First-principles data

We ran a learned potential (on structures that it relaxed and DFT didn't) on Ga3Pd7 (space group C2/m) (ion: Pd, by: vacancy, directions: 1) and found that its migration barrier for Pd by vacancies along the easiest path, by a learned potential is 0.86 eV.